monoclinic MgSc2HfN4 [P2/m]; HSE06 with spin–orbit coupling; undoped conductivity over relaxation time (best conducting, 600 K): 0.0059 ×10¹⁸ per Ω m s; undoped conductivity over relaxation time (best conducting, 900 K): 0.12 ×10¹⁸ per Ω m s; undoped conductivity over relaxation time (second, 600 K): 0.0057 ×10¹⁸ per Ω m s; undoped conductivity over relaxation time (second, 900 K): 0.12 ×10¹⁸ per Ω m s; undoped conductivity over relaxation time (third, 600 K): 0.0019 ×10¹⁸ per Ω m s; undoped conductivity over relaxation time (third, 900 K): 0.038 ×10¹⁸ per Ω m s
rhombohedral Bi3InTe6 [R3m]; HSE06 with spin–orbit coupling; undoped conductivity over relaxation time (a, 300 K): 0.97 ×10¹⁸ per Ω m s; undoped conductivity over relaxation time (a, 600 K): 2.6 ×10¹⁸ per Ω m s; undoped conductivity over relaxation time (a, 900 K): 4.5 ×10¹⁸ per Ω m s
trigonal AlSiP [P3m1]; r²SCAN with spin–orbit coupling; undoped conductivity over relaxation time (600 K): 4.4e-05 ×10¹⁸ per Ω m s; undoped conductivity over relaxation time (900 K): 0.0052 ×10¹⁸ per Ω m s
monoclinic BiTeSe3 [P2_1/m]; HSE06 with spin–orbit coupling; undoped conductivity over relaxation time (best conducting, 300 K): 180 ×10¹⁸ per Ω m s; undoped conductivity over relaxation time (best conducting, 600 K): 190 ×10¹⁸ per Ω m s; undoped conductivity over relaxation time (best conducting, 900 K): 190 ×10¹⁸ per Ω m s; undoped conductivity over relaxation time (second, 300 K): 55 ×10¹⁸ per Ω m s; undoped conductivity over relaxation time (second, 600 K): 54 ×10¹⁸ per Ω m s; undoped conductivity over relaxation time (second, 900 K): 53 ×10¹⁸ per Ω m s
BaSrZnP2 [Cmc21]; r²SCAN with spin–orbit coupling (remark: The undoped crystal's own electrons and holes change the coefficient by 10 μV/K or more up to 10¹⁸ per cm³ at 900 K, and the second set's often at heavier doping and lower temperature too. Those values hang on the gap, and on giving electrons and holes the same relaxation time. r2SCAN usually makes a gap too narrow. HSE06 gives these bands a gap of 1.28 eV); undoped conductivity over relaxation time (600 K): 0.00049 ×10¹⁸ per Ω m s; undoped conductivity over relaxation time (900 K): 0.019 ×10¹⁸ per Ω m s
anti-K2NiF4-type Sr4Sb2O; r²SCAN with spin–orbit coupling; undoped conductivity over relaxation time (600 K): 5e-05 ×10¹⁸ per Ω m s; undoped conductivity over relaxation time (900 K): 0.0039 ×10¹⁸ per Ω m s
monoclinic RbAg3S2 [C2/m]; r²SCAN with spin–orbit coupling (remark: The undoped crystal's own electrons and holes change the coefficient by 10 μV/K or more up to 10¹⁸ per cm³ at 600 K and up to 10¹⁹ at 900 K, and the second set's often at heavier doping and lower temperature too. Those values, of which some even have their sign reversed, hang on the gap, and on giving electrons and holes the same relaxation time. r2SCAN usually makes a gap too narrow. HSE06 gives these bands a gap of 1.15 eV); undoped conductivity over relaxation time (best conducting, 300 K): 3.7e-05 ×10¹⁸ per Ω m s; undoped conductivity over relaxation time (best conducting, 600 K): 0.027 ×10¹⁸ per Ω m s; undoped conductivity over relaxation time (best conducting, 900 K): 0.29 ×10¹⁸ per Ω m s; undoped conductivity over relaxation time (second, 300 K): 2.3e-05 ×10¹⁸ per Ω m s; undoped conductivity over relaxation time (second, 600 K): 0.018 ×10¹⁸ per Ω m s; undoped conductivity over relaxation time (second, 900 K): 0.20 ×10¹⁸ per Ω m s
monoclinic scandium(III) telluride [C2/m]; r²SCAN with spin–orbit coupling (remark: The undoped crystal's own electrons and holes change the coefficient by 10 μV/K or more up to 10¹⁹ per cm³ at 300 K, up to 10²⁰ at 600 K and up to 10²⁰ at 900 K, and the second set's often at heavier doping and lower temperature too. Those values, of which some even have their sign reversed, hang on the overlap, and on giving electrons and holes the same relaxation time. r2SCAN can close a real gap. HSE06 gives these bands a gap of 0.22 eV); undoped conductivity over relaxation time (third, 300 K): 2.7 ×10¹⁸ per Ω m s; undoped conductivity over relaxation time (third, 600 K): 5.7 ×10¹⁸ per Ω m s; undoped conductivity over relaxation time (third, 900 K): 9.1 ×10¹⁸ per Ω m s
orthorhombic AuAsSe [Pca2_1]; HSE06 with spin–orbit coupling; undoped conductivity over relaxation time (a, 600 K): 0.0097 ×10¹⁸ per Ω m s; undoped conductivity over relaxation time (a, 900 K): 0.17 ×10¹⁸ per Ω m s; undoped conductivity over relaxation time (b, 600 K): 0.0063 ×10¹⁸ per Ω m s; undoped conductivity over relaxation time (b, 900 K): 0.12 ×10¹⁸ per Ω m s; undoped conductivity over relaxation time (c, 600 K): 0.011 ×10¹⁸ per Ω m s; undoped conductivity over relaxation time (c, 900 K): 0.18 ×10¹⁸ per Ω m s
monoclinic Sb2Te5 [C2/m]; r²SCAN with spin–orbit coupling (remark: The undoped crystal's own electrons and holes change the coefficient by 10 μV/K or more up to 10¹⁹ per cm³ at 600 K and up to 10¹⁹ at 900 K, and the second set's often at heavier doping and lower temperature too. Those values, of which some even have their sign reversed, hang on the gap, and on giving electrons and holes the same relaxation time. r2SCAN usually makes a gap too narrow. HSE06 gives these bands a gap of 0.49 eV); undoped conductivity over relaxation time (300 K): 0.0054 ×10¹⁸ per Ω m s; undoped conductivity over relaxation time (600 K): 0.28 ×10¹⁸ per Ω m s; undoped conductivity over relaxation time (900 K): 1.3 ×10¹⁸ per Ω m s
cinnabar mercury telluride; HSE06 with spin–orbit coupling; undoped conductivity over relaxation time (600 K): 0.0011 ×10¹⁸ per Ω m s; undoped conductivity over relaxation time (900 K): 0.040 ×10¹⁸ per Ω m s
orthorhombic ordered Hg0.25Zn0.75Se [Pmn2_1]; r²SCAN with spin–orbit coupling; undoped conductivity over relaxation time (a, 600 K): 0.00011 ×10¹⁸ per Ω m s; undoped conductivity over relaxation time (a, 900 K): 0.0064 ×10¹⁸ per Ω m s; undoped conductivity over relaxation time (b, 600 K): 9.7e-05 ×10¹⁸ per Ω m s; undoped conductivity over relaxation time (b, 900 K): 0.0058 ×10¹⁸ per Ω m s; undoped conductivity over relaxation time (c, 600 K): 0.00011 ×10¹⁸ per Ω m s; undoped conductivity over relaxation time (c, 900 K): 0.0067 ×10¹⁸ per Ω m s